At the transition-state theory on rev-vdW-DF2//r2SCAN+rVV10 level, the reaction O-[C5H13O2Si]* + Ru(EtCp)(dmpd) → O-Ru(EtCp)* + [C5H13O2Si]dmpd (Ru(EtCp)(dmpd) = (2,4-dimethylpentadienyl)(ethylcyclopentadienyl)ruthenium) at a full inhibitor layer of trimethoxy(propyl)silane (bound by Si(nPr)(OMe)3 + H* → SiC5H13O2* + CH4O; 2.8 per nm²), less one molecule per cell, on amorphous SiO2 film surface with an areal OH density of 4.1/nm² (cell footprint 1.45 nm², gas pressure set to 10 Pa) (remark: not checked against measurements; a higher saddle may lie on the way; from a constrained structure, not a true saddle; one patch of a glass that a learned potential made; the separated products may be too high; the slab has a lower form; with estimated vibrations) shows a log10 of the net turnover frequency in s⁻¹ at 150 °C, neglecting competing reactions of -28.7, a log10 of the net turnover frequency in s⁻¹ at 250 °C, neglecting competing reactions of -23.4 and a log10 of the net turnover frequency in s⁻¹ at 350 °C, neglecting competing reactions of -20.0.
At the PBEsol (partly with r2SCAN force constants) + T-matrix and Boltzmann transport level, interstitial H in wurtzite ZnO [P63mc] (charge +1, no free-carrier scattering, 1e20 defects/cm³) (remark: the same calculation in r2SCAN missed its lab check on dopants that give free carriers; the defect's scattering is probably a little low; rough, as an atom is too loosely held to be harmonic) shows a lattice thermal conductivity perpendicular to the c axis at room temperature of 26.7 W/m·K and a phonon thermal conductivity parallel to the c-axis at room temperature of 29.5 W/m·K.
According to RPBE on rescaled r2SCAN geometries, the defect pair of titanium and off-center sulfur, each replacing one aluminum atom, in Al [Fm-3m, No. 225] (separated by 2.42 Å, their lattice sites by 2.82 Å, 4 host atoms adjacent to both, 5 Al around S, 108-site supercell) (remark: the same calculation in r2SCAN missed its lab check on indium's pairs in Cu and Ag; takes r2SCAN's k-mesh correction, which is too large for this functional; may include binding to the vacancy beside S; the interaction reaches far, so further shells and periodic images may matter) has a pair binding energy (positive when binding is favorable) of 0.142 eV.
At the ωB97X-D3(BJ) level, the transition state for the gas-phase abstraction reaction MoO2F2 + H → MoO2F + HF (doublet PES) shows a breaking Mo–F bond length of 2.04 angstrom, a Mayer bond order of the scissile molybdenum–fluorine bond of 0.47, a forming H–F bond length of 1.38 angstrom and a BO_Mayer(H–F) of the forming bond of 0.30.
At the PBEsol (partly with r2SCAN force constants) + T-matrix and Boltzmann transport level, substitutional Sb on the Zr site in monoclinic ZrO2 [P21/c, No. 14] (charge state +1, free-carrier scattering neglected, defect concentration 1 × 10²⁰ cm⁻³) (remark: the same calculation in r2SCAN missed its lab check on dopants that give free carriers; the defect's scattering is probably a little low; the host's anharmonic force constants fit less well than usual) shows an average phonon-defect scattering rate at 1.5 THz due to force-constant changes only of 13 ns⁻¹, an average phonon-defect scattering rate at 2 THz due to force-constant changes only of 83 ns⁻¹, an average phonon-defect scattering rate at 3 THz due to force-constant changes only of 54 ns⁻¹, an average phonon-defect scattering rate at 4 THz due to force-constant changes only of 42 ns⁻¹, an average phonon-defect scattering rate at 6 THz due to force-constant changes only of 51 ns⁻¹ and an average phonon-defect scattering rate at 8 THz due to force-constant changes only of 64 ns⁻¹.
According to r²SCAN, a Ga atom (neighbours O at 1.83, 1.84 and 1.91 Å; H at 1.58 Å; nearest metal Ga at 3.04 Å; 1.58 Å from the defect) at an O vacancy holding one H (charge 0; as H on metal; the missing O was bonded to 3 Ga; nearest metals Ga at 2.2 Å, Ga at 2.4 Å, Ga at 2.6 Å, Ga at 3.1 Å and Ga at 3.3 Å) in Ga2O3 in the amorphous state (remark: not checked against measurements; a learned potential made the glass; this method's Ga and In couplings were 30 to 70% too small in two measured radicals; the isotropic part lacks core polarization; this form is never the stable one in HSE06) has an isotropic component of the ⁶⁹Ga hyperfine coupling tensor of 11.0 MHz, a principal ⁶⁹Ga hyperfine coupling constant of smallest magnitude of 5.5 MHz, a principal ⁶⁹Ga hyperfine coupling constant of intermediate magnitude of 5.6 MHz and a ⁶⁹Ga hyperfine tensor eigenvalue of greatest magnitude of 22.0 MHz.
According to transition-state theory on HSE06-D3(BJ)//r2SCAN+rVV10, the reaction [C6H6N]* + MoO2Cl2 → Cl* + [C6H6N]MoO2Cl at a full inhibitor layer of aniline (bound by aniline + OH* → C6H6N* + H2O; 4.2 per nm²), less one molecule per cell, on amorphous HfO2 film surface with an areal OH density of 6.7/nm² (cell footprint 1.19 nm², gas pressure set to 10 Pa) (remark: not checked against measurements; from a constrained structure, not a true saddle; in the adsorbed product the ligand only bridges to the surface; one patch of a glass that a learned potential made; the constraint may raise the top; with estimated vibrations) has a log10 of the net turnover frequency in s⁻¹ at 250 °C, neglecting competing reactions of -1.0, a log10 of the net turnover frequency in s⁻¹ at 400 °C, neglecting competing reactions of -1.0 and a log10 of the net turnover frequency in s⁻¹ at 550 °C, neglecting competing reactions of -1.0.
According to r²SCAN, a Ga atom (bonded to 4 O; 3.61 Å from the defect) at interstitial H (charge -1; as a hydroxyl; nearest metals Ga at 2.5 Å, In at 2.7 Å, In at 2.9 Å, In at 2.9 Å and Zn at 3.0 Å) in InGaZnO4 in the amorphous state (remark: not checked against measurements; a learned potential made the glass; it may ionize in a larger cell; metals trap two of the electrons, and in HSE06 such forms are almost never as stable as charge +1; includes a lasting rearrangement of the glass; without the cell's charged background, about 0.2 eV higher per unit of positive charge; with the core hole its sign may differ) has an initial-state Ga 1s core-level binding energy shift relative to the Ga average in the defect-free film of -0.06 eV and a Ga 1s binding energy shift without final-state effects, relative to the same atom in the absence of the defect of -0.13 eV.
At the RPBE//rev-vdW-DF2 level, the surface reaction CH3C(O)2CHC(CH3)O_ads → CH3C(CH)O_ads + CH3C(O)O_ads over Mo(321) shows a forward barrier Ea,fwd, referenced to the adsorbed reactant of 0.70 eV.
According to r2SCAN+rVV10, the reaction Si-O + H2O → Si-OH + H-O of one molecule with one Si-O bond in porous organosilicate glass (SiCOH) with a CH3:Si ratio of 2:3 (Si27C18O45H54 model) (at one 1.63 Å bond picked for a low product, with the attacked Si bonded to 3 O and 1 C, and the leaving O to 2 Si at an angle of 160° to the bond, with the molecule beside it, before it reacts) (remark: the glass is a bond-switching model) has an internuclear distance r between the attacked silicon and the leaving oxygen of 1.63 angstrom, a Si–O distance (attacked atom to the molecule's O) of 3.48 angstrom, an O(molecule)–H(transferred) distance of 0.97 angstrom and an internuclear distance r from the migrating H to the leaving-group O of 3.10 angstrom.
At the HSE06 on r2SCAN+rVV10 geometries level, an isolated slab with 8 metal-atom layers built from bulk P21/c Hf0.5Zr0.5O2 in the (011) orientation (Hf and Zr alternating from plane to plane, clean and uncapped) (remark: this method missed its lab check; the k-mesh can miss a band edge) shows an ionization energy from the bulk VBM averaged over both surfaces of 6.96 eV.
At the r²SCAN level, sphalerite-type AlN with Zn and Zr occupying 25% and 25% of the cation sublattice, respectively (unstressed, disorder represented by a single Al24Zn12Zr12N48 quasirandom cell) (remark: not checked against measurements) shows an energy relative to the wurtzite phase of 60.9 meV per formula unit.
At the LAK ΔSCF on r2SCAN geometries level, the O atom (of those within 4 Å) whose 1s level changes most at an O vacancy (charge 0) in amorphous mixed oxide of indium, gallium and zinc in the atomic proportions 5:1:3 (remark: not checked against measurements; a learned potential made the glass; some sites may ionize in a larger cell; some sites aren't minima in HSE06) shows a mean O 1s core-level binding-energy shift over 15 sites (relative to the O mean in the defect-free film) of -0.06 eV, a minimum ΔEB(O 1s) over 15 sites, referenced to the mean for O in the defect-free film of -1.03 eV, an O 1s core-level binding energy shift relative to the O average in the defect-free film (maximum over 15 sites) of 0.55 eV and an O 1s binding energy shift scatter (1σ, 15 sites) of 0.38 eV.
According to rev-vdW-DF2, the reaction CH3C(CH2)(CH3)N* → CH3C(CH2)CH3* + N* on Si-terminated Mo5Si3(110) has a TS C···N distance (bond cleavage) of 2.49 angstrom, an absolute value of the transition-state imaginary frequency, frozen slab of 139 cm⁻¹, a net Bader charge of the adsorbate at the transition state of -1.62 e and a zero-point energy contribution to the forward activation barrier of -0.08 eV.
According to PBEsol + Boltzmann transport with a constant mean free path, intermetallic Li2AuSn [F-43m, No. 216] (r2SCAN-optimized geometry) (remark: the same calculation in r2SCAN missed its lab check) has an ordinary low-field Hall coefficient RH at 295 K (negative for electrons) of 2.25 ×10⁻¹⁰ m³/C.
According to r²SCAN, an O vacancy holding one H in amorphous In-Ga-Zn oxide (In:Ga:Zn = 1:1:4) (charge -1, with H bonded to Zn at 1.63 Å, Ga at 1.74 Å, and 2.32 Å from the nearest O) (remark: a learned potential made the glass; this method's wavenumbers just missed their lab check) has a highest hydrogen mode frequency, harmonic of 1654 cm⁻¹ and a Bader atomic charge of H of -0.46 e.
According to rev-vdW-DF2//r2SCAN+rVV10, the reaction HfCp2Cl2 → Hf(C5H5)2Cl* + Cl* (HfCp2Cl2 = dichlorobis(cyclopentadienyl)hafnium) at a full inhibitor layer of butanethiol (bound by BuSH → C4H9S* + ½ H2; 6.1 per nm²), less one molecule per cell, on bare Cu(111) surface (1.48 nm² surface unit cell) (remark: not checked against measurements; a product has no bond to the surface, and might desorb; a surface atom is drawn up, over an unknown barrier; the inhibitors move aside, over an unknown barrier) has an energy change of reaction from isolated reactants to adsorbed products of 1.13 eV.
At the PBEsol ΔSCF on r2SCAN geometries level, substitutional F on the O site complexed with a missing O atom in sinoite (Si2N2O) (charge +1, atom: N with 3 Si at 1.68 to 1.75 Å, 2.7 Å from the defect) (remark: such values missed their lab check) shows a N 1s core-level shift relative to the perfect crystal of 0.97 eV.
According to r2SCAN+rVV10//rev-vdW-DF2, decomposition of surface-bound PF3 to PF2* and F* on Ru/Si-terminated CsCl-type RuSi (110) (remark: not checked against measurements) has a reaction energy at infinite separation of the adsorbed species of 0.16 eV.
According to r2SCAN with HSE06 band edges, substitutional Mo on the C site in 4H-SiC (substitutional site 2b, coordination number 4 with Si ligands, mean bond length at the site 1.88 Å) has a most positive stable charge of 3 e and a lowest stable charge state of -1 e.
According to RPBE ΔSCF on r2SCAN+rVV10 geometries, an Al atom (bonded to 3 H and N, and to 2 Ni and Si of the surface) of intact adsorbed AlH3(NMe3) on pristine (010) facet of Pnma NiSi (smallest lattice constant b) (adsorbed at a surface density of 0.89 × 10¹⁴ per cm²) (remark: not checked against measurements; the thin slab distorts; the surface is metastable, as it has a lower form; at best metastable, as a reacted form is lower) has a core-level Al 2p3/2 binding-energy shift (relative to Al bonded to 3 H and N in gaseous AlH3(NMe3), after adding the adsorbate-free surface's work function) of -0.07 eV.
At the CCSD(T)//PBE0-D3(BJ) level, the gas-phase reaction TaF4(NiPr2) → TaF4(NHiPr) + propene (remark: not checked against measurements) shows a 298 K reaction enthalpy of 67.2 kJ/mol.
At the GGA-PBEsol level, amorphous-phase Os2Al3 (melted and then quenched) (remark: a learned potential made the glass) shows a shortest Os–Os distance of 2.45 angstrom, a shortest Os–Al nearest-neighbor distance of 2.38 angstrom and a shortest Al–Al distance of 2.41 angstrom.
At the detailed balance with unit sticking on optB88-vdW//rev-vdW-DF2 level, MoOI adsorbed on Si-terminated Mo3Si(110) (remark: the same calculation in rev-vdW-DF2 missed its lab check on binding energies) shows a log10(kd/s⁻¹) for desorption at 200 °C of -37.6, a log10(kd/s⁻¹) for desorption at 300 °C of -27.8 and a log10(kd/s⁻¹) for desorption at 400 °C of -21.0.
At the PBE0-D3(BJ) on r2SCAN+rVV10 geometries level, the reaction Si-N + HF → Si-F + H-N of one molecule with one Si-N bond in Si3N4 in the amorphous state (one scissile bond of 1.66 Å selected for a low-lying transition state, with 4 N around the target Si and 3 Si around the leaving N, whose other bonds are at 113° and 121° to it) (remark: barely checked against measurements; a learned potential made the glass; probably about 0.2 eV too low, to judge by coupled cluster on molecules; the attacked bond doesn't fully break) shows a transition state energy ETS (referenced to the free gas and pristine glass) of -0.21 eV and a transition-state energy above the molecule's lowest state beside the bond of 0.31 eV.
According to r2SCAN-D4//ωB97X-D3(BJ), the gas-phase dissociative ionization e⁻ + Se(OH)(OiPr) → Se(OH)⁺ + OiPr + 2 e⁻ (remark: not checked against measurements) has a thermochemical threshold at 0 K of 11.44 eV.
According to optB88-vdW//r2SCAN+rVV10, bis(cyclopentadienyl)dihydridomolybdenum adsorbed on bare Co(0001) surface (0.84 nm² surface unit cell) (remark: not checked against measurements; crowded by its periodic images; the adsorbed molecule has a nearly broken bond) has an adsorption energy for molecular (undissociated) adsorption, negative if favorable of -2.01 eV.
According to GGA-PBEsol, randomly placed interstitial H atoms in MoSi2 [I4/mmm] (12.2 per 100 lattice sites) has a typical nearest-neighbour H–H separation of 2.87 angstrom, a typical nearest-neighbor distance from H to Mo of 1.85 angstrom, a typical nearest-neighbor distance from H to Si of 1.80 angstrom, a typical nearest-neighbour Mo–Mo separation of 3.21 angstrom, a typical nearest-neighbor distance from Mo to Si of 2.56 angstrom and a typical nearest-neighbour Si–Si separation of 2.55 angstrom.
According to rev-vdW-DF2, the reaction Sc(acac)* + H* → Sc* + Hacac* on Sc/Si-terminated ScSi(010) (axes c < a < b) (Hacac: acetylacetone (enol), acac: acetylacetonate) (remark: this method puts whole depositions too far uphill; the program warned about an electronic state) has a reaction energy at infinite separation of the adsorbed species of 2.99 eV.
At the r2SCAN+rVV10 level, a C atom (bonded to 3 H and C) of intact adsorbed acetic acid on pristine Ru(0001) (adsorbed at a surface density of 0.99 × 10¹⁴ per cm²) shows a carbon–hydrogen bond length of 1.09 angstrom, a bond length d(C-C) of 1.49 angstrom and a height z (z = 0 at the top heavy atom of the adsorbate-free surface) of 4.5 angstrom.
According to r2SCAN+rVV10, one Ga atom on suspended single-layer 1H-WS2 with a vacancy cluster of one W plus three nearest-neighbour S atoms, cut from the top face (at the transition state for crossing the sheet) has an out-of-plane position relative to the sheet center plane of 1.45 angstrom, a QTAIM charge of Ga of 0.44 e, a Ga magnetic moment (Hirshfeld) of 0.36 μ_B, a total magnetisation of 1 μ_B, a minimum Ga–W distance of 2.74 angstrom and an E_def of the sheet of 0.22 eV.
At the HSE06 on r2SCAN geometries level, an O atom (bonded to 1 In, 2 Ga and 1 Zn at 1.87 to 2.31 Å) in amorphous mixed oxide of indium, gallium and zinc in the atomic proportions 2:1:1 (melt-quench model no. 7, without defects) (remark: such values missed their lab check; a learned potential made the glass) shows a ¹⁷O QCC (C_Q) of 3.09 MHz.